DFT results

[r2SCAN+rVV10] LaY2Se3 (Immm): product of resistivity and electron mean free path along the least favourable axis = 14.2 ×10⁻¹⁶ Ω m²